DFT results

According to HSE06, vanadium cobalt phosphide (VCoP) [Pnma] has a CBM effective mass of 1.20 m₀. At the r²SCAN+rVV10 level, (C$_{10}$H$_{6}$)(C$_{8}$H$_{4}$N$_{2}$) [P$\bar{1}$] shows a CBM effective mass of 5.40 m₀. At the r²SCAN+rVV10 level, C$_{20}$H$_{20}$Cu$_{5}$N$_{6}$O$_{14}$ [P$\bar{1}$] shows a CBM effective mass of 33.00 m₀. According to r2SCAN, potassium yttrium niobium oxide (K$_{2}$YNb$_{5}$O$_{15}$) [P4/mbm] has a CBM effective mass of 1.10 m₀.